Within GGA-PBEsol, monoclinic MoSn$_3$S$_5$Se$_3$ (#8) is found to have a density of states within about 0.4 eV of the Fermi level of 0.474 states/eV per atom. orthorhombic intermetallic La$_2$Ag$_3$Al (#69) (shear strain of +4.5% between the [001] and [010] directions) was studied in MS-PBEl, where its density of states within about 0.4 eV of the Fermi level equals 0.767 states/eV per atom. Within AM05, monoclinic calcium platinum rhodium silicide Ca$_2$PtRhSi$_2$ (#11) ((001) in-plane biaxial strain of -1.5%) is found to have a density of states within about 0.4 eV of the Fermi level of 0.565 states/eV per atom. rhombohedral yttrium ruthenium oxide Y$_6$RuO$_{12}$ (#148) was studied in LAK, where its density of states within about 0.4 eV of the Fermi level equals 0.348 states/eV per atom, its spin polarisation near the Fermi level equals 56.16 % and its largest spin moment on one atom equals 1.727 μB.